formula; symmetry; case; functional; remark; result
orthorhombic potassium niobium oxide; -; neutral interstitial oxygen, 30-atom cell; r2SCANh; -; "calculated widest gap near the Fermi level 3.008 eV; calculated gap between filled and empty levels 3.008 eV"
CaAl2O4; P21/m; Sn substituting for Al (site 1 of 2), 1 in 8; CAM-B3LYP; doubtful; calculated widest gap near the Fermi level 4.105 eV
strontium carbonate (SrCO₃); Imm2, #44; -; GW (G0W0 from r2SCAN); -; "calculated widest gap near the Fermi level 6.987 eV; calculated gap between filled and empty levels 6.987 eV"
ThRb₂Cl₂I₄; C2/m, #12; neutral thorium monovacancy, 36-atom cell; HSE06; -; "calculated widest gap near the Fermi level 2.487 eV; calculated gap between filled and empty levels 2.487 eV"
C₂NH₈Br; P2₁/m, #11; germanium-for-nitrogen substitution, 1 in 4; DSH; -; "calculated widest gap near the Fermi level 4.281 eV; calculated gap between filled and empty levels 1.800 eV; net spin moment of the cell 1 μB; largest spin moment on one atom 0.182 μB"
IrRb₂O₂F₄; C2/m, #12; selenium-for-oxygen substitution, 1 in 8; r2SCAN; -; "calculated widest gap near the Fermi level 0.386 eV; calculated gap between filled and empty levels 0.175 eV"
zinc titanium nitride (ZnTiN₂); I4̄2d, #122; -; HSE06; -; "calculated widest gap near the Fermi level 2.787 eV; calculated gap between filled and empty levels 2.787 eV"
Cs3RbBr4; I4/mmm; neutral Br interstitial, 32-atom cell; DD-RSH-CAM; doubtful; calculated widest gap near the Fermi level 4.102 eV
lithium orthoantimonate (Li₃SbO₄); P2/c, #13; sulfur-for-oxygen substitution (6-fold site), 6.25% S; HSE06; -; "calculated widest gap near the Fermi level 3.544 eV; calculated gap between filled and empty levels 3.544 eV"
In2GaAl3As6; P3m1; -; HSE06; -; "calculated widest gap near the Fermi level 1.253 eV; calculated gap between filled and empty levels 1.253 eV"
mazorite (Ba₃P₂O₈); -; -; PBEsol; -; "calculated widest gap near the Fermi level 5.335 eV; calculated gap between filled and empty levels 5.335 eV"
VBa₃O₅; I4/mcm, #140; neutral interstitial barium, 36-atom cell; HSE06; -; "calculated widest gap near the Fermi level 1.819 eV; calculated gap between filled and empty levels 1.819 eV; net spin moment of the cell 6 μB; largest spin moment on one atom 1.459 μB"